Computed values

Q: What does r2SCAN give for an In atom (bonded to 6 O; 3.86 Å from the defect) at an O vacancy (charge +2; the missing O was bonded to 2 In, 1 Ga and 1 Zn; nearest metals Zn at 1.9 Å, Ga at 2.0 Å, In at 2.3 Å, In at 3.1 Å and In at 3.6 Å) in amorphous InGaZnO4 of low density (5.24 g/cm³) (remark: not checked against measurements; a learned potential made the glass; includes a lasting rearrangement of the glass; without the cell's charged background, about 0.2 eV higher per unit of positive charge; with the core hole its sign may differ)?
A: The initial-state In 1s core-level binding energy shift relative to the In average in the defect-free film is 0.06 eV and the initial-state In 1s core-level binding energy shift relative to the same atom in the defect-free structure is 0.12 eV.